Calculated properties

transition-state theory on optB88-vdW//r²SCAN+rVV10 gives the reaction toluidine → C7H8N* + H* (by N-H scission, with the H going to the surface's N; toluidine = p-toluidine) on pristine (100) surface of TiN (1.16 nm² supercell, gas pressure 10 Pa) (remark: r2SCAN+rVV10 missed its lab check on sticking probabilities; the product can fall back, so it assumes a further step that takes 1 s; with estimated vibrations) a log10 of the net rate per site in s⁻¹, ignoring competing reactions (150 °C) of -8.1, a log10 of the net rate per site in s⁻¹, ignoring competing reactions (250 °C) of -7.3, a log10 of the net rate per site in s⁻¹, ignoring competing reactions (350 °C) of -8.4 and a log10 of the net rate per site in s⁻¹, ignoring competing reactions (450 °C) of -9.2.
transition-state theory on HSE06-D3(BJ)//r²SCAN+rVV10 gives the reaction O-H* + Hf(NMe2)4 → O-Hf(NMe2)3* + HNMe2 (Hf(NMe2)4 = tetrakis(dimethylamido)hafnium) at a full inhibitor layer of acetylacetone (enol) (bound by Hacac + OH* → C5H7O2* + H2O; 3.0 per nm²) on hydroxylated monoclinic ZrO2(-111), with 4.5 bridging OH per nm² (1.33 nm² cell, gas at 10 Pa) (remark: not checked against measurements; a higher saddle may lie on the way; an unconfirmed saddle; the separated products may be too high; with estimated vibrations) a log10 of the net rate per site in s⁻¹, ignoring competing reactions (150 °C) of -35.8, a log10 of the net rate per site in s⁻¹, ignoring competing reactions (250 °C) of -30.4 and a log10 of the net rate per site in s⁻¹, ignoring competing reactions (350 °C) of -26.6.
transition-state theory on optB88-vdW//r²SCAN+rVV10 gives the reaction [C2H3O2]* + MoCl5 → Cl* + [C2H3O2]MoCl4* at a full inhibitor layer of acetic acid (bound by AcOH → C2H3O2* + ½ H2; 7.2 per nm²), less one molecule per cell, on clean (111) surface of platinum (1.67 nm² supercell, gas pressure 10 Pa) (remark: not checked against measurements; a product has no bond to the surface, and might desorb; each molecule is taken to wait as the bound ion; the adsorbed precursor is ionized, so this holds only at about one per cell; the product can fall back, so it assumes a further step that takes 1 s; with estimated vibrations) a log10 of the net rate per site in s⁻¹, ignoring competing reactions (250 °C) of 0.7, a log10 of the net rate per site in s⁻¹, ignoring competing reactions (400 °C) of -2.2 and a log10 of the net rate per site in s⁻¹, ignoring competing reactions (550 °C) of -4.3.
transition-state theory on rev-vdW-DF2//r²SCAN+rVV10 predicts that the reaction O-H* + Ru(EtCp)2 → O-Ru(EtCp)* + EtCpH (Ru(EtCp)2 = bis(ethylcyclopentadienyl)ruthenium) at a full inhibitor layer of acetylacetone (enol) (bound by Hacac + OH* → C5H7O2* + H2O; 3.3 per nm²), less one molecule per cell, on amorphous HfO2 surface with an OH density of 6.7 nm⁻² (1.19 nm² supercell, gas pressure 10 Pa) (remark: not checked against measurements; a higher saddle may lie on the way; crowded by its periodic images; from a constrained structure, not a true saddle; one patch of a glass that a learned potential made; the separated products may be too high; with estimated vibrations) has a log10 of the net rate per site in s⁻¹, ignoring competing reactions (150 °C) of -31.8, a log10 of the net rate per site in s⁻¹, ignoring competing reactions (250 °C) of -26.1 and a log10 of the net rate per site in s⁻¹, ignoring competing reactions (350 °C) of -22.2.
transition-state theory on r²SCAN+rVV10 gives the reaction HfCpCl3 → Hf(C5H5)Cl2* + Cl* (HfCpCl3 = trichloro(cyclopentadienyl)hafnium) at a full inhibitor layer of acetylacetone (enol) (bound by Hacac → C5H7O2* + ½ H2; 2.7 per nm²) on clean (110) surface of tungsten (1.48 nm² supercell, gas pressure 10 Pa) (remark: not checked against measurements; from a constrained structure, not a true saddle; the product can fall back, so it assumes a further step that takes 1 s; with estimated vibrations) a log10 of the net rate per site in s⁻¹, ignoring competing reactions (150 °C) of -27.7, a log10 of the net rate per site in s⁻¹, ignoring competing reactions (250 °C) of -25.3 and a log10 of the net rate per site in s⁻¹, ignoring competing reactions (350 °C) of -23.6.
transition-state theory on r²SCAN+rVV10 predicts that the reaction MoO2Cl2 → MoOCl2* + O* at a full inhibitor layer of 3-hexyne (bound by hexyne → C6H9* + ½ H2; 3.2 per nm²) on clean (0001) surface of ruthenium (1.57 nm² supercell, gas pressure 10 Pa) (remark: not checked against measurements; from a constrained structure, not a true saddle; the inhibitors move aside, over an unknown barrier; the product can fall back, so it assumes a further step that takes 1 s; the top may be a constrained point on the way into the layer; with estimated vibrations) has a log10 of the net rate per site in s⁻¹, ignoring competing reactions (250 °C) of -5.4, a log10 of the net rate per site in s⁻¹, ignoring competing reactions (400 °C) of -7.2 and a log10 of the net rate per site in s⁻¹, ignoring competing reactions (550 °C) of -8.3.
transition-state theory on HSE06-D3(BJ)//r²SCAN+rVV10 predicts that the reaction N-H* + CoCp2 → N-Co(C5H5)* + CpH (CoCp2 = bis(cyclopentadienyl)cobalt) on a-Si3N4 with 4.3 NH2/nm² and 4.3 NH/nm² (1.16 nm² supercell, gas pressure 10 Pa) (remark: r2SCAN+rVV10 missed its lab check on sticking probabilities; a lower path may exist; a spin crossing wasn't calculated; its edge-sharing tetrahedra may be unusually reactive; its electronic state is in doubt; one patch of a glass that a learned potential made; the slab has a lower form) has a log10 of the net rate per site in s⁻¹, ignoring competing reactions (150 °C) of -9.4, a log10 of the net rate per site in s⁻¹, ignoring competing reactions (250 °C) of -7.9, a log10 of the net rate per site in s⁻¹, ignoring competing reactions (350 °C) of -6.9 and a log10 of the net rate per site in s⁻¹, ignoring competing reactions (450 °C) of -6.1.
transition-state theory on optB88-vdW//r²SCAN+rVV10 gives the reaction O-H* + MoCl5 → O-MoCl4* + HCl at a full inhibitor layer of (dimethylamino)dimethyl(octyl)silane (bound by SiMe2(nOct)(NMe2) + H* → SiC10H23* + C2H7N; 2.7 per nm²), less one molecule per cell, on amorphous Al2O3 with 7.2 OH per nm² (1.11 nm² cell, gas at 10 Pa) (remark: not checked against measurements; energies may be too low, as the slab itself rearranged; one patch of a glass that a learned potential made; the slab has a lower form; with estimated vibrations) a log10 of the net rate per site in s⁻¹, ignoring competing reactions (250 °C) of -0.4, a log10 of the net rate per site in s⁻¹, ignoring competing reactions (400 °C) of -0.7 and a log10 of the net rate per site in s⁻¹, ignoring competing reactions (550 °C) of -0.9.
transition-state theory on ωB97M-V//r²SCAN+rVV10 gives the reaction [C2H5O]* + Hf(NMe2)4 → NMe2* + [C2H5O]Hf(NMe2)3 (Hf(NMe2)4 = tetrakis(dimethylamido)hafnium) at a full inhibitor layer of ethanol (bound by EtOH + OH* → C2H5O* + H2O; 4.7 per nm²) on amorphous Ta2O5 with 4.7 OH per nm² (1.27 nm² cell, gas at 10 Pa) (remark: not checked against measurements; from a constrained structure, not a true saddle; in the adsorbed product the ligand only bridges to the surface; one patch of a glass that a learned potential made; the products lie above the transition state; the slab has a lower form; with estimated vibrations) a log10 of the net rate per site in s⁻¹, ignoring competing reactions (150 °C) of -1.2, a log10 of the net rate per site in s⁻¹, ignoring competing reactions (250 °C) of -2.2 and a log10 of the net rate per site in s⁻¹, ignoring competing reactions (350 °C) of -3.0.
transition-state theory on HSE06-D3(BJ)//r²SCAN+rVV10 predicts that the reaction O-[C4H12NSi]* + MoCl5 → O-MoCl4* + [C4H12NSi]Cl* at a full inhibitor layer of bis(dimethylamino)dimethylsilane (bound by SiMe2(NMe2)2 + H* → SiC4H12N* + C2H7N; 2.0 per nm²) on amorphous TiO2 surface with an OH density of 4.1 nm⁻² (1.46 nm² supercell, gas pressure 10 Pa) (remark: not checked against measurements; its electronic state is in doubt; one patch of a glass that a learned potential made; the adsorbed precursor is ionized, so this holds only at about one per cell; the product can fall back, so it assumes a further step that takes 1 s; with estimated vibrations) has a log10 of the net rate per site in s⁻¹, ignoring competing reactions (250 °C) of -3.7, a log10 of the net rate per site in s⁻¹, ignoring competing reactions (400 °C) of -6.0 and a log10 of the net rate per site in s⁻¹, ignoring competing reactions (550 °C) of -7.5.
transition-state theory on optB88-vdW//r²SCAN+rVV10 gives the reaction [C5H4N]* + Hf(NMe2)4 → NMe2* + [C5H4N]Hf(NMe2)3* (Hf(NMe2)4 = tetrakis(dimethylamido)hafnium) at a full inhibitor layer of pyridine (bound by pyridine → C5H4N* + ½ H2; 4.7 per nm²) on clean (111) surface of copper (1.48 nm² supercell, gas pressure 10 Pa) (remark: not checked against measurements; a surface atom is drawn up, over an unknown barrier; from a constrained structure, not a true saddle; the final products' energy is unknown; with estimated vibrations) a log10 of the net rate per site in s⁻¹, ignoring competing reactions (150 °C) of -26.4, a log10 of the net rate per site in s⁻¹, ignoring competing reactions (250 °C) of -22.4 and a log10 of the net rate per site in s⁻¹, ignoring competing reactions (350 °C) of -19.6.
transition-state theory on r²SCAN+rVV10 gives the reaction Mo(PhEt)(PhEt·H)* + H2 → MoH(PhEt)* + PhEt·H2 on amorphous SiO2 with 4.1 OH per nm², carrying the product of O-H* + Mo(PhEt)2 → O-Mo(PhEt)(PhEt·H)* (1.45 nm² cell, gas at 10 Pa) (remark: not checked against measurements; a lower path may exist; one patch of a glass that a learned potential made; the precursor's own reaction is doubtful; the slab has a lower form; with estimated vibrations) a log10 of the net rate per site in s⁻¹, ignoring competing reactions (150 °C) of -12.6, a log10 of the net rate per site in s⁻¹, ignoring competing reactions (250 °C) of -8.7, a log10 of the net rate per site in s⁻¹, ignoring competing reactions (350 °C) of -6.1 and a log10 of the net rate per site in s⁻¹, ignoring competing reactions (450 °C) of -4.2.
transition-state theory on r²SCAN+rVV10 gives the reaction Mo(PhEt)2 → Mo(PhEt)* + PhEt* (Mo(PhEt)2 = bis(ethylbenzene)molybdenum) at a full inhibitor layer of acetylacetone (enol) (bound by Hacac → C5H7O2* + ½ H2; 3.3 per nm²) on clean (110) surface of molybdenum (1.54 nm² supercell, gas pressure 10 Pa) (remark: not checked against measurements; a structure isn't fully relaxed; from a constrained structure, not a true saddle; its electronic state is in doubt; the final products' energy is unknown; the inhibitors move aside, over an unknown barrier; with estimated vibrations) a log10 of the net rate per site in s⁻¹, ignoring competing reactions (150 °C) of -96.8, a log10 of the net rate per site in s⁻¹, ignoring competing reactions (250 °C) of -78.5 and a log10 of the net rate per site in s⁻¹, ignoring competing reactions (350 °C) of -66.0.